Relaxed structures from a DFT study of Mn substituting for Si at the Σ9 (221)[1-10] symmetric tilt grain boundary in fluorite CoSi2

They can include metastable forms and reference structures, such as a clean host or a free molecule. Learned potentials proposed many of the starting structures, and made any amorphous part.

A periodic cell (Co84MnSi167, net moment 3.5 μB), relaxed in r2SCAN with the first 42 atoms held:
252
Lattice="11.276 0 0 0 11.276 0 0 0 24.9794" pbc="T T T"
Si 0.94 6.16 0.242
Si 4.698 6.16 0.242
Si 8.457 6.16 0.242
Co 2.819 4.987 0.597
Co 6.578 4.987 0.597
Co 10.336 4.987 0.597
Si 0.94 3.656 0.816
Si 4.698 3.656 0.816
Si 8.457 3.656 0.816
Si 2.819 9.243 1.074
Si 6.578 9.243 1.074
Si 10.336 9.243 1.074
Co 0.94 8.095 1.354
Co 4.698 8.095 1.354
Co 8.457 8.095 1.354
Si 2.819 6.859 1.876
Si 6.578 6.859 1.876
Si 10.336 6.859 1.876
Si 0.94 1.265 1.994
Si 4.698 1.265 1.994
Si 8.457 1.265 1.994
Si 0.94 6.903 22.986
Si 4.698 6.903 22.986
Si 8.457 6.903 22.986
Si 2.819 1.221 23.104
Si 6.578 1.221 23.104
Si 10.336 1.221 23.104
Co 0.94 2.457 23.626
Co 4.698 2.457 23.626
Co 8.457 2.457 23.626
Si 2.819 3.605 23.905
Si 6.578 3.605 23.905
Si 10.336 3.605 23.905
Si 0.94 9.294 24.164
Si 4.698 9.294 24.164
Si 8.457 9.294 24.164
Co 2.819 10.625 24.382
Co 6.578 10.625 24.382
Co 10.336 10.625 24.382
Si 0.94 0.522 24.738
Si 4.698 0.522 24.738
Si 8.457 0.522 24.738
Co 2.82 0.003 2.096
Co 6.577 0.004 2.103
Co 10.338 0.004 2.103
Si 2.819 4.388 2.747
Si 6.58 4.387 2.749
Si 10.335 4.387 2.749
Si 0.941 9.986 2.714
Si 4.7 9.986 2.714
Si 8.458 9.987 2.714
Co 0.94 3.137 3.106
Co 4.7 3.137 3.107
Co 8.458 3.136 3.112
Si 2.821 1.874 3.561
Si 6.58 1.873 3.576
Si 10.338 1.873 3.576
Si 0.94 7.506 3.615
Si 4.701 7.507 3.615
Si 8.458 7.509 3.615
Co 2.821 6.275 4.071
Co 6.582 6.275 4.071
Co 10.335 6.275 4.07
Si 2.822 10.665 4.404
Si 6.581 10.671 4.412
Si 10.341 10.671 4.412
Si 0.939 5.013 4.482
Si 4.702 5.013 4.483
Si 8.459 5.009 4.496
Co 0.943 9.42 4.881
Co 4.703 9.421 4.881
Co 8.461 9.426 4.881
Si 0.942 2.531 5.35
Si 4.708 2.531 5.351
Si 8.463 2.531 5.361
Si 2.824 8.164 5.383
Si 6.584 8.165 5.381
Si 10.339 8.165 5.38
Co 2.825 1.26 5.742
Co 6.584 1.263 5.769
Co 10.343 1.263 5.769
Si 0.948 0.009 6.225
Si 4.704 0.01 6.225
Si 8.463 0.013 6.229
Si 2.826 5.655 6.268
Si 6.593 5.656 6.267
Si 10.336 5.655 6.267
Co 0.938 4.402 6.699
Co 4.715 4.402 6.7
Co 8.464 4.393 6.721
Si 2.826 3.143 7.059
Si 6.586 3.126 7.126
Si 10.344 3.126 7.126
Si 0.946 8.782 7.101
Si 4.709 8.783 7.101
Si 8.466 8.787 7.098
Co 2.828 7.531 7.602
Co 6.592 7.532 7.596
Co 10.34 7.532 7.596
Si 2.83 0.633 7.966
Si 6.584 0.649 8
Si 10.353 0.649 8
Si 0.945 6.281 8.049
Si 4.713 6.281 8.049
Si 8.467 6.274 8.066
Co 0.955 10.657 8.431
Co 4.707 10.657 8.432
Co 8.469 10.66 8.43
Si 0.942 3.786 8.887
Si 4.72 3.785 8.887
Si 8.469 3.782 8.911
Si 2.832 9.425 8.897
Si 6.589 9.428 8.89
Si 10.349 9.428 8.891
Co 2.832 2.537 9.246
Co 6.593 2.52 9.378
Co 10.347 2.519 9.378
Si 8.47 1.274 9.741
Si 0.982 1.292 9.751
Si 4.682 1.292 9.751
Si 2.832 6.95 9.774
Si 6.598 6.955 9.764
Si 10.342 6.955 9.764
Co 0.936 5.677 10.316
Co 4.726 5.676 10.315
Si 2.831 4.429 10.417
Co 8.469 5.66 10.357
Si 6.586 4.409 10.473
Si 10.353 4.409 10.473
Si 0.95 10.062 10.631
Si 4.717 10.061 10.631
Si 8.472 10.062 10.628
Co 2.834 8.831 11.172
Co 6.594 8.823 11.162
Co 10.35 8.823 11.162
Si 0.957 7.663 11.429
Si 4.712 7.663 11.428
Si 8.472 7.669 11.428
Si 6.586 2.018 11.687
Si 10.356 2.018 11.688
Mn 2.834 2.199 11.71
Co 0.933 0.667 11.904
Co 4.734 0.667 11.904
Co 8.471 0.673 11.889
Si 2.834 10.817 12.238
Si 6.596 10.774 12.256
Si 10.347 10.775 12.256
Si 2.837 4.954 12.72
Si 6.604 5.059 12.737
Si 10.347 5.059 12.736
Co 0.972 6.214 13.059
Co 4.7 6.213 13.058
Co 8.475 6.252 13.076
Si 2.836 7.546 13.301
Si 6.579 7.565 13.302
Si 10.367 7.565 13.302
Si 0.968 2.018 13.609
Si 4.704 2.019 13.608
Si 8.474 2.018 13.59
Co 6.597 3.161 13.894
Co 10.351 3.161 13.893
Co 2.835 3.152 14.044
Si 0.95 4.393 14.406
Si 4.718 4.393 14.406
Si 8.472 4.395 14.383
Si 2.834 9.959 14.439
Si 6.595 9.974 14.468
Si 10.35 9.974 14.468
Co 0.954 11.232 14.589
Co 4.713 11.232 14.588
Co 8.472 11.243 14.583
Si 6.587 1.258 15.215
Si 10.354 1.258 15.215
Si 0.954 6.857 15.217
Si 4.714 6.857 15.217
Si 8.472 6.867 15.227
Si 2.833 1.226 15.253
Co 2.833 8.104 15.585
Co 6.589 8.11 15.589
Co 10.353 8.11 15.59
Si 6.594 3.763 16.134
Si 10.347 3.763 16.134
Si 0.958 9.373 16.059
Si 4.706 9.373 16.059
Si 8.47 9.377 16.058
Si 2.832 3.78 16.209
Co 0.943 5.007 16.598
Co 4.72 5.007 16.597
Co 8.469 4.999 16.577
Si 0.948 0.585 16.909
Si 4.714 0.585 16.908
Si 8.469 0.591 16.898
Si 2.83 6.264 17
Si 6.595 6.264 17.001
Si 10.342 6.264 17.001
Co 2.829 1.826 17.413
Co 6.589 1.839 17.383
Co 10.346 1.839 17.383
Si 2.829 8.729 17.836
Si 6.588 8.732 17.837
Si 10.345 8.732 17.838
Si 0.946 3.1 17.892
Si 4.711 3.1 17.892
Si 8.466 3.105 17.885
Co 8.465 9.999 18.247
Co 0.948 9.993 18.251
Co 4.707 9.993 18.251
Si 2.827 11.235 18.727
Si 6.585 11.248 18.717
Si 10.344 11.248 18.717
Si 0.945 5.64 18.782
Si 4.709 5.64 18.781
Si 8.465 5.635 18.768
Co 2.826 6.887 19.223
Co 6.588 6.89 19.224
Co 10.341 6.89 19.224
Si 2.825 2.508 19.615
Si 6.585 2.503 19.596
Si 10.341 2.503 19.596
Si 0.944 8.152 19.629
Si 4.705 8.152 19.629
Si 8.463 8.156 19.627
Co 0.943 3.766 20.102
Co 4.705 3.766 20.102
Co 8.462 3.764 20.099
Si 0.943 10.63 20.476
Si 4.703 10.63 20.476
Si 8.461 10.632 20.474
Si 2.823 5.017 20.576
Si 6.584 5.017 20.573
Si 10.338 5.017 20.573
Co 2.822 0.616 20.911
Co 6.58 0.618 20.908
Co 10.339 0.618 20.908
Si 0.941 1.85 21.369
Si 4.701 1.85 21.369
Si 8.459 1.851 21.367
Si 2.822 7.506 21.407
Si 6.581 7.506 21.408
Si 10.338 7.506 21.408
Co 0.941 8.77 21.871
Co 4.7 8.77 21.871
Co 8.459 8.772 21.87
Si 2.82 10.013 22.237
Si 6.579 10.016 22.235
Si 10.337 10.015 22.236
Si 0.941 4.343 22.267
Si 4.702 4.343 22.267
Si 8.459 4.342 22.265
Co 2.82 5.639 22.878
Co 6.578 5.64 22.877
Co 10.338 5.64 22.877

A periodic cell (Co84MnSi167, net moment 3.1 μB), relaxed in r2SCAN with the first 42 atoms held:
252
Lattice="11.276 0 0 0 11.276 0 0 0 24.9794" pbc="T T T"
Si 0.94 6.16 0.242
Si 4.698 6.16 0.242
Si 8.457 6.16 0.242
Co 2.819 4.987 0.597
Co 6.578 4.987 0.597
Co 10.336 4.987 0.597
Si 0.94 3.656 0.816
Si 4.698 3.656 0.816
Si 8.457 3.656 0.816
Si 2.819 9.243 1.074
Si 6.578 9.243 1.074
Si 10.336 9.243 1.074
Co 0.94 8.095 1.354
Co 4.698 8.095 1.354
Co 8.457 8.095 1.354
Si 2.819 6.859 1.876
Si 6.578 6.859 1.876
Si 10.336 6.859 1.876
Si 0.94 1.265 1.994
Si 4.698 1.265 1.994
Si 8.457 1.265 1.994
Si 0.94 6.903 22.986
Si 4.698 6.903 22.986
Si 8.457 6.903 22.986
Si 2.819 1.221 23.104
Si 6.578 1.221 23.104
Si 10.336 1.221 23.104
Co 0.94 2.457 23.626
Co 4.698 2.457 23.626
Co 8.457 2.457 23.626
Si 2.819 3.605 23.905
Si 6.578 3.605 23.905
Si 10.336 3.605 23.905
Si 0.94 9.294 24.164
Si 4.698 9.294 24.164
Si 8.457 9.294 24.164
Co 2.819 10.625 24.382
Co 6.578 10.625 24.382
Co 10.336 10.625 24.382
Si 0.94 0.522 24.738
Si 4.698 0.522 24.738
Si 8.457 0.522 24.738
Co 2.82 0.002 2.098
Co 6.577 0.001 2.106
Co 10.338 0.001 2.107
Si 2.82 4.38 2.747
Si 6.582 4.379 2.748
Si 10.334 4.38 2.748
Si 0.94 9.979 2.72
Si 4.7 9.979 2.72
Si 8.458 9.981 2.718
Co 0.936 3.135 3.108
Co 4.703 3.135 3.108
Co 8.458 3.129 3.116
Si 2.82 1.874 3.558
Si 6.58 1.865 3.585
Si 10.337 1.865 3.586
Si 0.942 7.497 3.618
Si 4.698 7.497 3.617
Si 8.458 7.493 3.616
Co 2.821 6.259 4.074
Co 6.577 6.261 4.074
Co 10.34 6.261 4.074
Si 2.822 10.657 4.403
Si 6.582 10.657 4.412
Si 10.337 10.657 4.413
Si 0.94 4.994 4.509
Si 4.702 4.994 4.51
Si 8.459 4.998 4.502
Co 0.943 9.413 4.895
Co 4.702 9.413 4.895
Co 8.461 9.408 4.888
Si 0.94 2.517 5.349
Si 4.707 2.516 5.349
Si 8.461 2.511 5.364
Si 2.823 8.143 5.385
Si 6.583 8.145 5.384
Si 10.339 8.145 5.385
Co 2.824 1.257 5.733
Co 6.579 1.242 5.782
Co 10.347 1.242 5.783
Si 0.943 11.267 6.242
Si 4.707 11.267 6.241
Si 8.463 11.267 6.23
Si 2.824 5.612 6.262
Si 6.577 5.62 6.27
Si 10.347 5.621 6.271
Co 0.949 4.351 6.738
Co 4.701 4.35 6.738
Co 8.463 4.369 6.722
Si 6.593 3.101 7.15
Si 0.945 8.767 7.106
Si 4.707 8.766 7.105
Si 8.464 8.751 7.098
Si 2.826 3.098 7.152
Si 10.334 3.101 7.15
Co 2.826 7.473 7.594
Co 6.577 7.502 7.6
Co 10.352 7.503 7.6
Si 2.828 0.651 7.871
Si 6.585 0.618 8.006
Si 10.346 0.619 8.007
Si 0.948 6.234 8.062
Si 4.706 6.234 8.062
Si 8.465 6.246 8.061
Co 8.466 10.633 8.431
Co 1.006 10.658 8.49
Co 4.651 10.658 8.489
Si 2.829 9.302 8.832
Si 0.958 3.743 8.927
Si 4.697 3.743 8.927
Si 8.465 3.757 8.916
Si 6.589 9.398 8.875
Si 10.345 9.399 8.875
Co 2.829 2.392 9.438
Co 6.606 2.501 9.413
Co 10.326 2.503 9.414
Si 8.467 1.238 9.764
Si 0.828 1.29 9.797
Si 4.829 1.289 9.797
Si 2.828 6.937 9.785
Si 6.584 6.89 9.762
Si 10.347 6.89 9.763
Mn 2.829 0.006 10.287
Co 8.465 5.614 10.342
Co 0.986 5.629 10.354
Co 4.67 5.629 10.352
Si 2.828 4.32 10.504
Si 6.573 4.391 10.509
Si 10.359 4.392 10.51
Si 0.831 9.943 10.642
Si 4.828 9.942 10.64
Si 8.468 9.996 10.626
Co 6.609 8.743 11.142
Co 10.328 8.744 11.143
Co 2.831 8.934 11.21
Si 0.981 7.635 11.421
Si 4.681 7.634 11.42
Si 8.469 7.601 11.425
Si 6.549 1.894 11.709
Si 10.384 1.896 11.71
Si 2.829 2.051 11.804
Co 1.057 0.512 11.932
Co 4.6 0.508 11.933
Co 8.467 0.599 11.902
Si 6.588 10.697 12.256
Si 10.347 10.698 12.255
Si 2.834 5.098 12.735
Si 6.578 5.047 12.763
Si 10.369 5.049 12.764
Si 2.829 10.467 13.046
Co 8.472 6.205 13.087
Co 0.965 6.259 13.084
Co 4.704 6.258 13.083
Si 6.603 7.558 13.319
Si 10.338 7.559 13.32
Si 2.833 7.673 13.271
Si 0.978 1.943 13.591
Si 4.685 1.94 13.591
Si 8.472 1.985 13.579
Co 6.556 3.093 13.858
Co 10.384 3.095 13.86
Co 2.833 3.16 13.873
Si 8.469 4.335 14.363
Si 0.959 4.388 14.366
Si 4.706 4.388 14.366
Si 6.562 10.009 14.487
Si 10.376 10.01 14.487
Co 1.092 11.158 14.609
Co 4.568 11.155 14.609
Co 8.468 11.257 14.64
Si 6.547 1.218 15.211
Si 10.39 1.22 15.21
Si 2.831 1.274 15.239
Si 8.471 6.868 15.216
Si 0.982 6.961 15.198
Si 4.681 6.959 15.197
Co 2.832 8.381 15.459
Co 6.611 8.124 15.604
Co 10.328 8.125 15.605
Si 2.83 3.79 16.112
Si 6.569 3.778 16.104
Si 10.37 3.78 16.104
Si 0.923 9.393 16.098
Si 4.739 9.392 16.099
Si 8.469 9.392 16.071
Co 8.468 4.987 16.548
Co 0.978 5.069 16.537
Co 4.683 5.067 16.537
Si 0.968 0.602 16.913
Si 4.688 0.601 16.913
Si 8.467 0.621 16.913
Si 2.831 6.388 16.905
Si 6.596 6.267 16.986
Si 10.339 6.268 16.986
Co 2.828 1.881 17.392
Co 6.565 1.86 17.364
Co 10.366 1.862 17.363
Si 2.826 8.796 17.818
Si 6.591 8.751 17.845
Si 10.341 8.751 17.845
Si 8.464 3.106 17.868
Si 0.951 3.158 17.864
Si 4.704 3.158 17.864
Co 0.938 10.023 18.278
Co 4.714 10.021 18.279
Co 8.464 10.023 18.257
Si 2.826 -0.001 18.719
Si 6.587 0.001 18.717
Si 10.34 0.002 18.716
Si 8.464 5.64 18.743
Si 0.946 5.653 18.748
Si 4.705 5.652 18.748
Co 2.825 6.92 19.161
Co 6.585 6.894 19.213
Co 10.341 6.895 19.213
Si 2.824 2.532 19.601
Si 6.579 2.516 19.583
Si 10.345 2.517 19.582
Si 0.94 8.164 19.625
Si 4.708 8.163 19.626
Si 8.461 8.162 19.625
Co 0.941 3.787 20.087
Co 4.705 3.786 20.087
Co 8.461 3.77 20.083
Si 2.822 5.043 20.543
Si 0.943 10.646 20.493
Si 4.701 10.646 20.493
Si 8.46 10.643 20.481
Si 6.585 5.026 20.564
Si 10.335 5.026 20.564
Co 2.821 0.637 20.909
Co 6.581 0.634 20.908
Co 10.338 0.635 20.907
Si 0.94 1.87 21.362
Si 4.701 1.87 21.362
Si 8.459 1.864 21.363
Si 2.822 7.508 21.382
Si 6.581 7.508 21.402
Si 10.338 7.508 21.402
Co 0.943 8.771 21.869
Co 4.699 8.771 21.869
Co 8.459 8.775 21.869
Si 2.82 10.021 22.233
Si 6.578 10.022 22.232
Si 10.339 10.023 22.231
Si 0.941 4.347 22.258
Si 4.7 4.346 22.258
Si 8.458 4.342 22.256
Co 2.82 5.639 22.854
Co 6.58 5.639 22.872
Co 10.335 5.639 22.872

A slab (Co84MnSi167, net moment 3.9 μB), relaxed in r2SCAN with the first 42 atoms held:
252
Lattice="11.276 0 0 0 11.276 0 0 0 37.57" pbc="T T F"
Si 0.838 6.887 16.794
Si 4.597 6.887 16.794
Si 8.356 6.887 16.794
Si 2.748 1.218 16.913
Si 6.507 1.218 16.913
Si 10.266 1.218 16.913
Co 0.875 2.453 17.428
Co 4.633 2.453 17.428
Co 8.392 2.453 17.428
Si 2.754 3.601 17.701
Si 6.513 3.601 17.701
Si 10.271 3.601 17.701
Si 0.875 9.292 17.97
Si 4.634 9.292 17.97
Si 8.392 9.292 17.97
Co 2.731 10.625 18.199
Co 6.49 10.625 18.199
Co 10.249 10.625 18.199
Si 0.838 0.519 18.541
Si 4.596 0.519 18.541
Si 8.355 0.519 18.541
Si 1.045 6.157 19.025
Si 4.804 6.157 19.025
Si 8.562 6.157 19.025
Co 2.91 4.987 19.367
Co 6.669 4.987 19.367
Co 10.427 4.987 19.367
Si 1.008 3.654 19.596
Si 4.766 3.654 19.596
Si 8.525 3.654 19.596
Si 2.888 9.239 19.865
Si 6.646 9.239 19.865
Si 10.405 9.239 19.865
Co 1.008 8.091 20.138
Co 4.767 8.091 20.138
Co 8.525 8.091 20.138
Si 2.893 6.856 20.653
Si 6.652 6.856 20.653
Si 10.41 6.856 20.653
Si 1.044 1.249 20.772
Si 4.803 1.249 20.772
Si 8.562 1.249 20.772
Si 2.748 5.024 6.491
Si 6.506 5.024 6.491
Si 10.265 5.024 6.491
Co 0.867 6.328 6.803
Co 4.626 6.328 6.803
Co 8.385 6.328 6.803
Si 2.747 7.514 7.316
Si 6.506 7.515 7.316
Si 10.265 7.515 7.316
Si 0.867 1.932 7.374
Si 4.626 1.932 7.374
Si 8.385 1.932 7.374
Co 2.746 3.15 7.701
Co 6.505 3.15 7.702
Co 10.263 3.15 7.702
Si 0.867 4.425 8.098
Si 4.625 4.425 8.098
Si 8.384 4.425 8.098
Si 2.746 10.045 8.156
Si 6.505 10.045 8.156
Si 10.263 10.045 8.156
Co 0.866 11.248 8.527
Co 4.625 11.248 8.527
Co 8.383 11.248 8.527
Si 2.746 1.25 8.993
Si 6.504 1.25 8.993
Si 10.263 1.25 8.993
Si 0.868 6.908 9.006
Si 4.627 6.908 9.006
Si 8.386 6.908 9.007
Co 2.748 8.148 9.487
Co 6.506 8.148 9.487
Co 10.265 8.148 9.487
Si 2.745 3.778 9.894
Si 6.504 3.778 9.894
Si 10.263 3.778 9.894
Si 0.867 9.398 9.897
Si 4.625 9.398 9.897
Si 8.384 9.398 9.897
Co 0.865 5.031 10.329
Co 4.624 5.031 10.329
Co 8.383 5.031 10.329
Si 0.864 0.62 10.74
Si 4.622 0.62 10.741
Si 8.381 0.62 10.741
Si 2.744 6.264 10.802
Si 6.502 6.264 10.802
Si 10.261 6.264 10.802
Co 2.742 1.88 11.198
Co 6.5 1.88 11.198
Co 10.259 1.88 11.198
Si 0.861 3.137 11.652
Si 4.62 3.137 11.652
Si 8.379 3.137 11.652
Si 2.74 8.77 11.697
Si 6.499 8.77 11.697
Si 10.258 8.77 11.697
Co 0.862 10.028 12.105
Co 4.62 10.028 12.105
Co 8.379 10.028 12.105
Si 2.741 0.001 12.517
Si 6.499 0.001 12.517
Si 10.258 0.001 12.517
Si 0.86 5.641 12.553
Si 4.619 5.641 12.553
Si 8.377 5.641 12.553
Co 2.739 6.886 13.025
Co 6.497 6.887 13.025
Co 10.256 6.887 13.025
Si 2.738 2.519 13.41
Si 6.497 2.519 13.41
Si 10.255 2.519 13.41
Si 0.857 8.155 13.439
Si 4.616 8.155 13.439
Si 8.375 8.155 13.439
Co 0.856 3.772 13.885
Co 4.615 3.772 13.885
Co 8.374 3.772 13.886
Si 0.859 10.637 14.316
Si 4.617 10.637 14.316
Si 8.376 10.637 14.316
Si 2.734 5.017 14.365
Si 6.493 5.017 14.365
Si 10.251 5.017 14.365
Co 2.738 0.627 14.717
Co 6.497 0.627 14.717
Co 10.255 0.627 14.717
Si 0.858 1.861 15.167
Si 4.616 1.861 15.167
Si 8.375 1.861 15.167
Si 2.727 7.503 15.214
Si 6.485 7.503 15.214
Si 10.244 7.503 15.214
Co 0.852 8.762 15.686
Co 4.61 8.763 15.686
Co 8.369 8.762 15.686
Si 2.732 10.016 16.049
Si 6.491 10.016 16.049
Si 10.25 10.016 16.049
Si 0.854 4.339 16.059
Si 4.613 4.339 16.059
Si 8.372 4.339 16.06
Co 2.722 5.629 16.666
Co 6.481 5.629 16.668
Co 10.239 5.629 16.668
Co 2.921 11.268 20.885
Co 6.679 11.266 20.9
Co 10.438 11.265 20.902
Si 2.909 4.375 21.518
Si 6.672 4.38 21.519
Si 10.423 4.381 21.519
Si 1.032 9.975 21.512
Si 4.79 9.976 21.511
Si 8.548 9.976 21.51
Co 1.026 3.127 21.876
Co 4.797 3.127 21.875
Co 8.55 3.122 21.885
Si 2.918 1.87 22.333
Si 6.678 1.862 22.358
Si 10.434 1.861 22.359
Si 1.028 7.502 22.401
Si 4.785 7.502 22.401
Si 8.544 7.5 22.4
Co 2.907 6.263 22.844
Co 6.665 6.269 22.85
Co 10.426 6.27 22.851
Si 8.547 5.005 23.243
Si 2.914 10.656 23.189
Si 6.673 10.651 23.201
Si 10.43 10.65 23.202
Si 1.028 4.999 23.254
Si 4.79 4.999 23.253
Co 1.037 9.411 23.696
Co 4.792 9.411 23.694
Co 8.552 9.407 23.688
Si 1.035 2.517 24.118
Si 4.798 2.517 24.117
Si 8.555 2.514 24.133
Si 2.915 8.145 24.156
Si 6.675 8.153 24.168
Si 10.43 8.154 24.169
Co 2.916 1.256 24.503
Co 6.672 1.235 24.552
Co 10.438 1.234 24.553
Si 2.916 5.624 25.039
Si 1.037 11.27 25.032
Si 4.798 11.27 25.031
Si 8.555 11.269 25.025
Si 6.667 5.653 25.055
Si 10.441 5.654 25.056
Co 8.556 4.41 25.449
Co 1.04 4.38 25.465
Co 4.795 4.38 25.463
Si 6.685 3.141 25.849
Si 2.918 3.126 25.894
Si 10.427 3.141 25.85
Si 1.035 8.782 25.923
Si 4.801 8.781 25.922
Si 8.556 8.777 25.918
Co 2.919 7.484 26.364
Co 6.673 7.535 26.394
Co 10.442 7.535 26.396
Si 2.919 0.652 26.646
Si 6.677 0.612 26.773
Si 10.439 0.612 26.775
Si 1.036 6.25 26.819
Si 4.803 6.249 26.817
Si 8.558 6.269 26.829
Co 1.094 10.674 27.302
Co 4.748 10.674 27.301
Co 8.559 10.652 27.264
Si 2.922 9.312 27.605
Si 1.062 3.771 27.677
Si 4.778 3.771 27.675
Si 8.558 3.801 27.663
Si 6.667 9.416 27.712
Si 10.453 9.416 27.713
Co 6.711 2.537 28.041
Co 10.406 2.537 28.043
Co 2.922 2.42 28.096
Si 8.56 1.286 28.545
Si 0.937 1.359 28.51
Si 4.907 1.357 28.51
Si 2.921 6.906 28.607
Si 6.683 6.892 28.6
Si 10.435 6.892 28.601
Co 1.057 5.621 29.029
Co 4.786 5.621 29.027
Mn 2.921 0.039 29.102
Co 8.559 5.624 29.053
Si 2.923 4.353 29.442
Si 6.673 4.402 29.415
Si 10.447 4.403 29.416
Si 4.891 10.004 29.55
Si 8.56 10.08 29.497
Si 0.954 10.003 29.552
Co 2.922 8.865 29.834
Co 6.709 8.784 29.936
Co 10.411 8.785 29.937
Si 1.051 7.545 30.18
Si 4.795 7.544 30.179
Si 8.561 7.535 30.244
Si 6.665 1.949 30.278
Si 10.455 1.948 30.279
Si 2.923 2.159 30.5
Co 1.075 0.745 30.661
Co 4.769 0.744 30.66
Co 8.56 0.751 30.739
Si 6.701 10.779 31.053
Si 10.419 10.778 31.054
